Calculated properties

Calculations on the band of the Si-H stretch of SiH3 bonded to Si (one mode per cell) at the reacting site after the step Si2H6(g) → Si2H5* + H* (at two neighbouring top atoms (bare Si and bare Si)) on otherwise H-covered Si(111) (1.2 nm² cell) with PBEsol (remark: not checked against measurements; the product may have lower forms) yield an infrared intensity I⊥ (per cell, field perpendicular to the surface plane) of 20 km/mol.